Pt–CH3 bond cleavage in adsorbed Pt(CH3) to give adsorbed fragments on Si-terminated PtSi(011) (lattice constants b < a < c) was studied in harmonic transition-state theory on r2SCAN+rVV10//rev-vdW-DF2 (remark: the same calculation in rev-vdW-DF2 missed its lab check on barriers; the barrier may be too low, as DFT didn't follow the whole path; an earlier saddle may be higher), where its log10(k_f/s⁻¹) at 200 °C equals 8.4, its log10(k_f/s⁻¹) at 300 °C equals 9.0, its log10(k_f/s⁻¹) at 400 °C equals 9.4 and its log10 k_b (s⁻¹ per site, unit coverages) at 300 °C equals 4.4.
Within DD-r2SCAN, Nb on Si's site in alpha-quartz SiO2 (space group P3221) (in its lowest form at each charge) (remark: not checked against measurements) is found to have a (-/0) level relative to the valence band maximum of 8.26 eV, a shift per unit pressure of the (0/-1) defect level measured from the valence band edge, E_T − E_V of 38 meV/GPa and a pressure coefficient of E_C − ε(0/-1) of 91 meV/GPa.
Within r2SCAN+rVV10, Mg-doped tetragonal (P42/nmc) Hf0.5Zr0.5O2 with Mg on 3.12% of cation sites and compensating vacancies on 1.56% of O sites (on a (111) polar-phase template at +3% epitaxial strain, in its own energetically favored orientation, one Zr16Hf15MgO63 quasirandom configuration) (remark: not checked against measurements; the tetragonal cell is distorted, and is tetragonal only on average) is found to have an orientationally averaged ε_∞ of 4.80.
Within binary-encounter-Bethe (BEB) theory on Hartree-Fock orbitals with an ωB97M-V threshold, gaseous SiEt2Cl2 (name: dichlorodiethylsilane) (remark: not checked against measurements) is found to have a 12 eV total electron ionisation (EI) cross-section of 0.219 Å², a 15 eV total electron ionisation (EI) cross-section of 1.82 Å², a 20 eV total electron ionisation (EI) cross-section of 6.38 Å², a 30 eV total electron ionisation (EI) cross-section of 13.0 Å², a 50 eV total electron ionisation (EI) cross-section of 18.5 Å² and a 70 eV total electron ionisation (EI) cross-section of 19.6 Å².
Within transition-state theory on PBEsol, a single Al adatom at an A step (with a square microfacet), with Mn in every second site of its edge, of Al(111) (remark: the same calculation in r2SCAN+rVV10 missed its lab check on barriers; the adatom is partly embedded, or the surface buckles under it; the added element's arrangement is assumed) is found to have a rate constant k(25 °C) per path for hops along the step's lower edge of 1.8 s⁻¹, a rate constant k(100 °C) per path for hops along the step's lower edge of 590 s⁻¹, a rate constant k(250 °C) per path for hops along the step's lower edge of 430000 s⁻¹ and a rate constant k(400 °C) per path for hops along the step's lower edge of 1.7e+07 s⁻¹.
Within transition-state theory on ωB97M-V//r2SCAN+rVV10, the reaction Mo(CO)6 → Mo(CO)5* + CO at a full inhibitor layer of 1,2,4-triazole (bound by triazole + NH2* → C2H2N3* + NH3; 3.4 per nm²), less one molecule per cell, on a-Si3N4 with 4.3 NH2/nm² and 4.3 NH/nm² (A = 1.16 nm², P = 10 Pa) (remark: not checked against measurements; its edge-sharing tetrahedra may be unusually reactive; one patch of a glass that a learned potential made; the slab has a lower form; with estimated vibrations) is found to have a log10(k/s⁻¹) from the adsorbed state at 250 °C of -2.8.
Within HSE06 on r2SCAN geometries, an O atom (neighbours Ga at 1.86 Å (which has 3 O), Zn at 1.98 Å (4 O), Zn at 2.08 Å (4 O), Zn at 2.17 Å (4 O); 3.55 Å from the defect) at an O vacancy holding one H (charge 0; as H on metal; the missing O was bonded to 4 Zn; nearest metals Zn at 1.7 Å, Zn at 2.0 Å, Zn at 2.3 Å, Zn at 2.7 Å and Zn at 3.2 Å) in amorphous Ga-Zn mixed oxide with a molar Ga-to-Zn ratio of 1:2 (remark: not checked against measurements; a learned potential made the glass; it may ionize in a larger cell; this form is never the stable one in HSE06) is found to have a ¹⁷O Fermi contact term of -54.0 MHz, a ¹⁷O hyperfine coupling A_xx (smallest-magnitude principal value) of -41.5 MHz, an intermediate-magnitude principal value of the ¹⁷O hyperfine tensor of -42.0 MHz and a principal ¹⁷O HFCC (largest in magnitude) of -78.5 MHz.
the surface reaction SiCl3N(C(CH3)(NCH3))(CH3)(ads) → Me-amd(ads) + SiCl3(ads) on CoSi(100) (Co/Si termination) (Me-amd: N,N'-dimethylacetamidinate) was studied in harmonic transition-state theory on RPBE//rev-vdW-DF2 (remark: a lower, chelated state may have been missed; DFT didn't follow the whole path; the reactant is unbound in this method, so this means little), where its log10(k_f/s⁻¹) at 200 °C equals 8.1, its log10(k_f/s⁻¹) at 300 °C equals 8.8 and its log10(k_f/s⁻¹) at 400 °C equals 9.3.